Calculated properties

Q: What does r2SCAN meta-GGA give for rhombohedral Ta2Mo2O11 (R-3m)?
A: The r2SCAN high-frequency relative permittivity is 4.20.

Task: estimate the r2SCAN meta-GGA result for delafossite AgScO2.
Answer: r2SCAN high-frequency relative permittivity 5.38

Task: estimate the r2SCAN meta-GGA result for orthorhombic MgPdTeO6 (Pnc2).
Answer: r2SCAN high-frequency relative permittivity 6.88

Q: What does r2SCAN meta-GGA give for monoclinic CaCdP2S6 (C2)?
A: The r2SCAN high-frequency relative permittivity is 4.93.

Q: What does r2SCAN meta-GGA give for calcite-type GaBO3 (R-3c)?
A: The r2SCAN high-frequency relative permittivity is 3.46.

Task: estimate the r2SCAN meta-GGA result for orthorhombic CdBe4Te5 (Imm2).
Answer: r2SCAN high-frequency relative permittivity 7.12

Q: What does r2SCAN meta-GGA give for tetragonal LiCu2TaSe4 (P-42m)?
A: The r2SCAN high-frequency relative permittivity is 5.16.

Q: What does r2SCAN meta-GGA give for trigonal LuCdAsSe (P3m1)?
A: The r2SCAN high-frequency relative permittivity is 9.23.

Task: estimate the r2SCAN meta-GGA result for monoclinic LiHgBO3 (C2/c).
Answer: r2SCAN high-frequency relative permittivity 3.70

Q: What does r2SCAN meta-GGA give for orthorhombic Rb6PtTe2 (Immm)?
A: The r2SCAN high-frequency relative permittivity is 3.56.

Q: What does r2SCAN meta-GGA give for orthorhombic Cu5Sc3In2O10 (C2221)?
A: The r2SCAN high-frequency relative permittivity is 5.26.

Task: estimate the r2SCAN meta-GGA result for Sn3Sb2SeI4 (R3m).
Answer: r2SCAN high-frequency relative permittivity 10.15

Task: estimate the r2SCAN meta-GGA result for HP3-SiS2.
Answer: r2SCAN high-frequency relative permittivity 4.99

Task: estimate the r2SCAN meta-GGA result for SrCa2MoO6 (P-1).
Answer: r2SCAN high-frequency relative permittivity 3.96

Task: estimate the r2SCAN meta-GGA result for CuAlSi2N4 (Pc).
Answer: r2SCAN high-frequency relative permittivity 5.01

Q: What does r2SCAN meta-GGA give for trigonal WSeS (P-3m1)?
A: The r2SCAN high-frequency relative permittivity is 11.13.

Task: estimate the r2SCAN meta-GGA result for monoclinic WMoO6 (P21/c).
Answer: r2SCAN high-frequency relative permittivity 5.25

Q: What does r2SCAN meta-GGA give for tetragonal KTh2O2Te2Cl (P4/nmm)?
A: The r2SCAN high-frequency relative permittivity is 6.27.

Q: What does r2SCAN meta-GGA give for tetragonal Mg7Zn5O12 (P4/mmm)?
A: The r2SCAN high-frequency relative permittivity is 3.70.

Task: estimate the r2SCAN meta-GGA result for spinel Cd2SiO4.
Answer: r2SCAN high-frequency relative permittivity 3.93

Q: What does r2SCAN meta-GGA give for orthorhombic PbAl2O4 (Ama2)?
A: The r2SCAN high-frequency relative permittivity is 3.55.

Task: estimate the r2SCAN meta-GGA result for monoclinic Be15Al4O21 (Cm).
Answer: r2SCAN high-frequency relative permittivity 2.95

Task: estimate the r2SCAN meta-GGA result for monoclinic C2F4 (P21/c).
Answer: r2SCAN high-frequency relative permittivity 1.93

Task: estimate the r2SCAN meta-GGA result for rhombohedral TlIn(BO3)2 (R-3).
Answer: r2SCAN high-frequency relative permittivity 3.89